Simulation summary

K6O2Te in P-31m by MVS → electron band mass 0.42 m0
tetragonal Ca3Hf2O7 in #139 by r²SCAN → electron band mass 0.53 m0